(110)-oriented B2 RuTi surface, 10.8 Å thick layer by DFT (LDA) → vacuum work function 4.4 eV
(101)-oriented Ru$_{2}$LaP$_{2}$ surface (I4/mmm, No. 139), 7.5 Å thick layer by DFT-r2SCAN → vacuum work function 4.7 eV
Mg3HfAu4 (P4/mmm), (110) surface, 6.9 Å film by DFT-PBEsol → vacuum work function 4.0 eV
(100)-oriented SnV$_{2}$ surface (I4/mmm, No. 139), 4.8 Å thick layer by DFT-r2SCAN → vacuum work function 3.9 eV
(100)-oriented BiPd$_{8}$Pt$_{2}$ surface (C2/m, No. 12), 13.8 Å thick layer by DFT (LDA) → vacuum work function 5.4 eV
PdNi2Ge2 (Pm), (010) surface, 12.9 Å film by DFT-PBEsol → vacuum work function 4.8 eV
Pt$_{4}$Rh$_{4}$Ru, (100)-oriented film, ≈8-Å-thick layer with the outermost Pt substituted by Ni, indices in the ordered crystal's lattice basis by DFT-PBEsol → vacuum work function 4.6 eV
(110)-oriented NbTa$_{2}$ZrN$_{4}$ surface (P4mm, No. 99), 8.8 Å thick layer by DFT-r2SCAN → vacuum work function 2.6 eV
Co$_{7}$Nb$_{2}$, (001)-oriented film, approximately 12 Å thick, with Ni on the outermost Co sites by WC → vacuum work function 4.6 eV
(100)-oriented AgPd$_{2}$Sc$_{2}$ surface (P4/mbm, No. 127), 11.0 Å thick layer by r2SCAN+SOC → vacuum work function 3.6 eV
YCoSi (P4/nmm), (100) surface, 9.8 Å film by DFT-HSE06 → vacuum work function 3.3 eV
PtHfSe$_{3}$Te (Cm, No. 8), two-dimensional crystal, 1-layer-thick film by vdW-DF2 (remark: doubtful) → vacuum work function 4.9 eV